Crystal	Case	Functional	Remark	Molecular E_ads, negative for exothermic adsorption [eV]
TiN (100), bare	bis(ethylcyclopentadienyl)ruthenium adsorbed on a full inhibitor layer of ethanethiol (bound by EtSH → C2H5S* + ½ H2; 5.0 per nm²), lateral cell area: 1.78 nm²	rev-vdW-DF2//r2SCAN+rVV10	not checked against measurements	-0.54